Computed values

Formula & System & Functional & Remark & Result \\
\hline
Si0.5Ge0.5(001)/SiO2 interface with Si0.5Ge0.5 pseudomorphically strained to Si & Si dangling bond (backed by two Si and one Ge, a centre of the Pb family) near the interface, 0.9 Å into the Si0.5Ge0.5 from interface 1 & TASK & one site in one model; one charge is only metastable; the same calculation in HSE06 failed its lab check on Si and SiC & ε(+1/0) − E_VBM, Si0.5Ge0.5 -0.56 eV \\
H_i near the pseudomorphic Si0.5Ge0.5/Si(001) interface & 1.4 Å into the Si0.5Ge0.5 from interface 1, bonded to 1 Ge + 1 Si at charge +1, bonded to 1 Si at charge -1 & HSE06 hybrid DFT & one site in one model; a metastable level; its depth differs with its charge; this method missed its lab check & ε(+1/0) − E_VBM, Si0.5Ge0.5 0.47 eV; distance below the Si0.5Ge0.5 CBM of the Fermi level at which charge states +1 and 0 have equal formation energy 0.26 eV; energy of the +1/0 charge transition level above the valence-band maximum of silicon 0.98 eV; E_c − E(+1/0), Si 0.14 eV \\